At the r²SCAN+rVV10 level, a W-on-In substitution in ZB indium monophosphide (remark: the spin is unsure) shows a unpaired electrons (charge +2) of 1, a unpaired electrons (charge +1) of 2, a local moment on the W atom (charge +2, in its PAW sphere) of 0.76 μB and a local moment on the W atom (charge +1, in its PAW sphere) of 1.42 μB. At the r2SCAN meta-GGA level, a Pb-on-In substitution in IGZO (space group No. 160) shows a unpaired electrons (charge +1) of 0.0, a unpaired electrons (charge 0) of 1 and a unpaired electrons (charge -1) of 0.0. At the r²SCAN+rVV10 level, a Sb-on-In substitution in ordered In<sub>0.75</sub>Al<sub>0.25</sub>As (space group No. 215) (alloy with an ordered atomic arrangement) shows a unpaired electrons (charge +2) of 0.0, a unpaired electrons (charge +1) of 1, a unpaired electrons (charge 0) of 0.0 and a local moment on the Sb atom (charge +1, in its PAW sphere) of 0.08 μB. According to r²SCAN+rVV10, a Cl-on-Se substitution in 2H-tungsten(IV) selenide (space group No. 194) has a unpaired electrons (charge +1) of 0.0 and a unpaired electrons (charge 0) of 1. According to r2SCAN meta-GGA, Zr on a lattice site in cubic diamond (carbon) has a unpaired electrons (charge +1) of 1, a unpaired electrons (charge 0) of 0.0, a unpaired electrons (charge -1) of 1, a local moment on the Zr atom (charge +1, in its PAW sphere) of 0.25 μB and a local moment on the Zr atom (charge -1, in its PAW sphere) of 0.53 μB. At the r2SCAN meta-GGA level, Ga on Si's site in Si2CN4 (space group Aea2) shows a unpaired electrons (charge 0) of 1 and a unpaired electrons (charge -1) of 0.0. At the r2SCAN meta-GGA level, an I-on-Ge substitution in ordered Ge<sub>0.25</sub>Si<sub>0.75</sub> (space group No. 115) (alloy with an ordered atomic arrangement) shows a unpaired electrons (charge +2) of 1, a unpaired electrons (charge +1) of 0.0, a unpaired electrons (charge 0) of 1, a local moment on the I atom (charge +2, in its PAW sphere) of 0.01 μB and a local moment on the I atom (charge 0, in its PAW sphere) of 0.04 μB. According to r2SCAN meta-GGA, Au at an interstitial site in 4H-carborundum (space group No. 186) (remark: the spin is unsure; a lower state may be missing) has a unpaired electrons (charge +1) of 0.0, a unpaired electrons (charge 0) of 1, a unpaired electrons (charge -1) of 0.0 and a local moment on the Au atom (charge 0, in its PAW sphere) of 0.01 μB. According to r²SCAN+rVV10, Ge on Cd's site in wurtzite CdS (space group P63mc) has a unpaired electrons (charge +2) of 0.0, a unpaired electrons (charge +1) of 1, a unpaired electrons (charge 0) of 0.0 and a local moment on the Ge atom (charge +1, in its PAW sphere) of 0.18 μB. At the r²SCAN+rVV10 level, a Hf-on-Mo substitution in 2H-molybdenum(IV) selenide (remark: the spin is unsure) shows a unpaired electrons (charge -1) of 1, a unpaired electrons (charge -2) of 0.0 and a local moment on the Hf atom (charge -1, in its PAW sphere) of 0.07 μB. According to r2SCAN meta-GGA, Ir on Ti's site in anatase TiO2 (space group I41/amd) (remark: the spin is unsure) has a unpaired electrons (charge +5) of 0.0, a unpaired electrons (charge +4) of 1, a unpaired electrons (charge +3) of 2, a unpaired electrons (charge +2) of 3, a unpaired electrons (charge +1) of 2 and a unpaired electrons (charge 0) of 1. At the r2SCAN meta-GGA level, interstitial Co in α-AlF3 (space group R-3c) (remark: a lower state may be missing; the guest may have taken a host atom's site) shows a unpaired electrons (charge +3) of 4 and a local moment on the Co atom (charge +3, in its PAW sphere) of 3.22 μB.